Heusler NbRu2Al, antimony substitutional on ruthenium, 1-in-16 replacement by r2SCAN meta-GGA → lattice constant a 6.198 Å, mean distance from the doped site to its 8 nearest neighbours 2.782 Å, change in volume per atom 2.103 %
Li2Mg3CdSc2Te8 (C2) by r2SCAN meta-GGA (remark: doubtful) → hole mass (harmonic mean over directions) 1.075 m_e
Ba-Ga compound BaGa (P6_3/mmc), (11-20) face, thickness t = 11.2 Å by HSEsol (remark: doubtful: it includes the strain energy of another functional's geometry) → surface energy 0.56 J/m²
LaZnSi (P-6m2), (11-20) surface, 16.7 Å film by r2SCAN+SOC → surface energy 1.37 J/m²
3R-CuInO2, palladium substitutional on copper, 1-in-7 replacement by BEEF-vdW → substitution energy 1.08 eV
LiNbO3-type LiTaO3, indium substitutional on tantalum, 1-in-8 replacement by r2SCAN+rVV10 → net spin moment of the cell 2 μB, largest spin moment on one atom 0.499 μB
wurtzite-derived Zn3WN4, bismuth substitutional on zinc (site 2 of 2), 1-in-12 replacement by DFT (PBEsol) → substitution energy 3.56 eV
yttrium ruthenium gallium germanide Y3RuGa3Ge2 (P-62m), (10-10) face, thickness t = 17.9 Å by DFT (PBEsol) → calculated band gap 0.00 eV
rhodium silicide Rh2Si (Pnma), (100) face, thickness t = 10.7 Å by r2SCAN+rVV10 → density of states within about 0.2 eV of the Fermi level 0.731 states/eV per atom
platinum boride Pt2B (P6_3/mmc), selenium substitutional on boron, 1-in-8 replacement by r2SCAN+SOC → density of states within about 0.4 eV of the Fermi level 0.437 states/eV per atom
Zr3CoNi2Al3 (P-62m), (10-10) surface, 11.7 Å film by r2SCAN+rVV10 → surface energy 2.45 J/m²
WSnS2Se2 (Cm) by r2SCAN+rVV10 → density of states within about 0.2 eV of the Fermi level 0.307 states/eV per atom
MgZr3Co2 (P4/mmm), (110) surface, 8.6 Å film by PET-OMat-S (machine-learned potential) → surface energy 1.09 J/m²
Au5Cu3 (P4/mmm), Ag substituting for Cu (site 1 of 2), 16.7% Ag by r2SCAN+SOC → density of states within about 0.4 eV of the Fermi level 0.284 states/eV per atom
Hf-Pd-Cu compound Hf2PdCu2 (P4/mbm), (101) face, thickness t = 12.3 Å by HSE06 hybrid DFT (remark: doubtful: it includes the strain energy of another functional's geometry) → surface energy 1.82 J/m²
Mg-Pd-Zn compound Mg6Pd2Zn (P-3m1), (11-20) face, thickness t = 4.6 Å by PET-OMAD-S (machine-learned potential) → surface energy 0.77 J/m²
Zr3Co3Zn2Hg (Amm2) by DFT (PBEsol) → net moment 0.03 μB per atom
Mg-Ce-Pt-Cu compound Mg4Ce2PtCu (Amm2) by PET-OMat-S (machine-learned potential) → energy of formation -0.35 eV per atom
lanthanum cobalt silicide LaCoSi3 (I4mm), (100) face, thickness t = 6.2 Å by r2SCAN meta-GGA → density of states within about 0.2 eV of the Fermi level 0.446 states/eV per atom
HfTi3C2N2 (R-3m), neutral hafnium-on-titanium antisite defect (next to 3 C and 3 N), 32-atom cell, μi = μi(pure element) by SevenNet-0 (machine-learned potential) → defect formation energy -0.09 eV
stannite-type Cu2CdSnS4, germanium substitutional on sulfur, 1-in-16 replacement by HSE06 hybrid DFT (remark: doubtful) → net spin moment of the cell 0.000 μB, largest spin moment on one atom 0.000 μB
potassium manganese selenide K2MnSe2 (Ibam), neutral hydrogen at an interstitial site, calculated in a cell of 30 atoms by GW (G0W0@r2SCAN) (remark: not the ground state) → calculated widest gap near the Fermi level 2.517 eV, calculated gap between filled and empty levels 2.517 eV
Zr-Pt-Ni compound ZrPtNi4 (F-43m) by HISS → calculated band gap 0.00 eV
La2STe2 (Cmc21), Se substituting for Te (10-fold site), 1 in 12 by HSE06 hybrid DFT → calculated widest gap near the Fermi level 1.888 eV, calculated gap between filled and empty levels 1.888 eV